Calculated properties

Al1 Cu1 Mg1 in I4mm by HSE12s → Hill-averaged shear modulus G_H 27.35 GPa, modulus of elasticity (Hill average) 72.71 GPa, second-order elastic constant C11 94.84 GPa, second-order elastic constant C12 57.45 GPa, second-order elastic constant C13 63.37 GPa, second-order elastic constant C33 81.19 GPa
Mo3 Nb2 Ta1 in Cmm2 by PET-OMAD-S (machine-learned potential) → Hill-averaged shear modulus G_H 59.23 GPa, modulus of elasticity (Hill average) 161.8 GPa, ν_VRH 0.366, polycrystalline longitudinal elastic wave velocity v_l 5.031 km s⁻¹, polycrystalline transverse sound velocity 2.315 km s⁻¹, Θ_D (elastic) 305.7 K
As4 Be1 Si1 Sn1 Zn1 in I-4 by PET-MAD-S 1.6+D3(BJ) (machine-learned potential) → Hill-averaged shear modulus G_H 43.80 GPa, modulus of elasticity (Hill average) 108.5 GPa, second-order elastic constant C11 107.3 GPa, second-order elastic constant C12 48.93 GPa, second-order elastic constant C13 49.44 GPa, second-order elastic constant C33 112.7 GPa
YScZnAg in F-43m by PET-OMat-S (machine-learned potential) → Hill-averaged shear modulus G_H 29.32 GPa, modulus of elasticity (Hill average) 76.86 GPa, second-order elastic constant C11 95.36 GPa, second-order elastic constant C12 53.91 GPa, second-order elastic constant C44 36.99 GPa, ν_VRH 0.311
ordered GeS0.125Se0.375Te0.5 in R-3m by DFT (PBEsol) → Hill-averaged shear modulus G_H 41.44 GPa, modulus of elasticity (Hill average) 101.2 GPa, second-order elastic constant C11 114.2 GPa, second-order elastic constant C12 28.02 GPa, second-order elastic constant C13 42.27 GPa, second-order elastic constant C33 91.87 GPa
TiLiB in Cmcm by PET-OMAD-S (machine-learned potential) → Hill-averaged shear modulus G_H 48.08 GPa, modulus of elasticity (Hill average) 114.2 GPa, ν_VRH 0.188, polycrystalline longitudinal elastic wave velocity v_l 6.593 km s⁻¹, polycrystalline transverse sound velocity 4.086 km s⁻¹, Θ_D (elastic) 576.2 K
ordered Mg0.4Zn0.6Se0.6Te0.4 in R3m by MACE-MPA-0+D3(BJ) (machine-learned potential) → Hill-averaged shear modulus G_H 16.55 GPa, modulus of elasticity (Hill average) 44.71 GPa, second-order elastic constant C11 77.19 GPa, second-order elastic constant C12 36.99 GPa, second-order elastic constant C13 31.60 GPa, second-order elastic constant C33 94.35 GPa
C1 Nb1 Ru1 Zr1 in P63mc by MACE-MPA-0 (machine-learned potential) → Hill-averaged shear modulus G_H 56.79 GPa, modulus of elasticity (Hill average) 155.2 GPa, second-order elastic constant C11 298.9 GPa, second-order elastic constant C12 130.7 GPa, second-order elastic constant C13 144.2 GPa, second-order elastic constant C33 311.6 GPa
Ag1 Hf1 Pd1 Zn1 in F-43m by PET-OMAD-S (machine-learned potential) → Hill-averaged shear modulus G_H 24.22 GPa, modulus of elasticity (Hill average) 68.69 GPa, second-order elastic constant C11 150.3 GPa, second-order elastic constant C12 133.6 GPa, second-order elastic constant C44 47.57 GPa, ν_VRH 0.418
rock-salt AgCl by DFT (PBEsol) → Hill-averaged shear modulus G_H 7.78 GPa, modulus of elasticity (Hill average) 22.33 GPa, second-order elastic constant C11 78.17 GPa, second-order elastic constant C12 46.75 GPa, second-order elastic constant C44 4.66 GPa, ν_VRH 0.435 [experiment: shear modulus = 8.1 GPa (rock salt, 300 K, Hill average of single-crystal constants, ultrasonic pulse), Young's modulus = 20 GPa, C11 = 59.6 GPa (cubic, single crystal, 298 K), C12 = 36.2 GPa (single crystal, 293 K, ultrasonic), C44 = 6.2 GPa (295 K), Poisson's ratio = 0.41 (cerargyrite)]
Si5 Sn1 in I-4m2 by DFT (PBEsol) → Hill-averaged shear modulus G_H 50.49 GPa, modulus of elasticity (Hill average) 125.5 GPa, second-order elastic constant C11 155.7 GPa, second-order elastic constant C12 33.40 GPa, second-order elastic constant C13 55.38 GPa
ordered Ba0.75Sr0.25CaSn in Pm by DFT (PBEsol) → Hill-averaged shear modulus G_H 19.15 GPa, modulus of elasticity (Hill average) 47.50 GPa, highest zone-center phonon frequency of the computed cell 175.4 1/cm, ΔH_mix relative to BaCaSn (Pnma) and SrCaSn (Pnma) 2.189 meV atom⁻¹, ν_VRH 0.240, polycrystalline longitudinal elastic wave velocity v_l 3.579 km s⁻¹